DFT results

According to scalar-relativistic MP2, an isolated neutral H–Na atom pair (lowest state found, head-on (180° c.m. scattering), c.m. energies) (remark: not checked against measurements) has a distance of closest approach (at 1000 eV) of 0.0944 Å.
At the scalar-relativistic PBE0 level, an isolated neutral B–La atom pair (lowest state found, head-on (180° c.m. scattering), c.m. energies) (remark: not checked against measurements) shows a distance of closest approach (at 1000 eV) of 0.414 Å and a distance of closest approach (at 3000 eV) of 0.261 Å.